## monoclinic BaCuNpSe<sub>4</sub> [No. 11]
r²SCAN+rVV10 results
Cu–Se nearest-neighbor distance: 2.36 Å
Np–Se nearest-neighbor distance: 2.85 Å
Ba–Se nearest-neighbor distance: 3.18 Å

## orthorhombic Y<sub>2</sub>SiO<sub>4</sub>Se [No. 57]
r2SCAN results
effective mass of electrons: 1.70 m_0

## triclinic KUH<sub>2</sub>Br<sub>8</sub> [No. 2]
r²SCAN+rVV10 shifted to the HSE06 gap results
n<sub>∞</sub>: 1.84
high-frequency dielectric constant: 3.37
589 nm refractive index: 1.91
zero-frequency electronic birefringence Δn(0): 0.070
birefringence at 589 nm: 0.071
Abbe number: 14

## hexagonal Y<sub>3</sub>CoAl<sub>3</sub>Si<sub>2</sub> [No. 189]
r2SCAN results
imaginary part of the interband dielectric function at 3 eV: 19
imaginary part of the interband dielectric function at 5 eV: 9.4

## tetragonal MnNiIr<sub>2</sub> [No. 123]
r2SCAN results
imaginary part of the interband dielectric function at 0.5 eV: 87
imaginary part of the interband dielectric function at 0.75 eV: 75
imaginary part of the interband dielectric function at 1 eV: 53
imaginary part of the interband dielectric function at 1.25 eV: 39
imaginary part of the interband dielectric function at 1.5 eV: 37
imaginary part of the interband dielectric function at 2 eV: 34

## triclinic C<sub>16</sub>H<sub>20</sub>FeN<sub>14</sub>S<sub>2</sub> [No. 2]
r²SCAN+SOC results
spin splitting of the valence band: 0.00 meV
k-linear spin-splitting coefficient of the valence band: 0.00 eV Å
conduction-band spin splitting Δ<sub>c</sub>: 0.00 meV
conduction-band spin-splitting coefficient α: 0.00 eV Å

## Ba3Co2O8 [R-3m]
r²SCAN+U results
in-plane (ab) hole effective mass: 4.2 m_0
m<sub>h</sub>* along c: 15 m_0

## orthorhombic YPt [No. 63]
r2SCAN results
ω<sub>p</sub>: 5.00 eV
√⟨v_F²⟩: 5.60 ×10⁵ m/s
λ × ρ<sub>0</sub>: 11.7 ×10⁻¹⁶ Ω m²
lowest Drude plasma frequency: 3.84 eV
largest principal value of ω<sub>p</sub>: 5.95 eV
resistivity × MFP along the best axis: 8.68 ×10⁻¹⁶ Ω m²

## tetragonal Rh<sub>3</sub>AgZn<sub>4</sub> [No. 123]
r2SCAN results
calculated band gap: 0.00 eV

## rhombohedral lutetium oxychloride (LuOCl) [No. 166]
HSE06 results
calculated smallest valence-to-conduction band separation at the same k-point: 6.35 eV
calculated E<sub>g</sub> (with SOC): 6.02 eV

## LaP7 [P21/c]
r2SCAN results
valence-band hole effective mass at an angle of 24° to c: 0.99 m_0
m<sub>h</sub>* (24° from a*): 1.5 m_0
hole effective mass along the b axis: 3.0 m_0

## cubic Ni<sub>8</sub>RhS<sub>8</sub> [No. 225]
r2SCAN results
mean imaginary part of the interband dielectric function from 800 to 2500 nm: 26

## rhombohedral Ru<sub>3</sub>PtAl<sub>4</sub> [No. 166]
r2SCAN results
avg. Bader vol. (Ru): 21.5 Å³
avg. Bader vol. (Pt): 23.3 Å³
avg. Bader vol. (Al): 4.8 Å³

## triclinic C<sub>11</sub>H<sub>14</sub>ClN<sub>3</sub>O<sub>2</sub>S [No. 2]
r²SCAN+rVV10 shifted to the HSE06 gap results
refractive index at 589 nm in a direction 3° from the b axis: 1.55
refractive index at 589 nm in a direction 28° from the a axis: 1.91
principal refractive index at 589 nm (axis inclined 24° to c): 2.06

## La12ZnSn3 [P4/mmm]
r2SCAN results
remark: metallic, and in good metals electrons carry most of the heat
B/G: 1.97
longitudinal sound velocity: 3.17 km/s
transverse acoustic velocity: 1.74 km/s
average sound velocity: 1.94 km/s
θ<sub>D</sub>: 182 K
minimum lattice thermal conductivity κ<sub>min</sub>: 0.37 W/mK

## orthorhombic RbAgPuTe<sub>3</sub> [No. 63]
r²SCAN+rVV10 results
Pu-projected spin moment magnitude from a calculation with spin-orbit coupling: 4.36 Bohr magnetons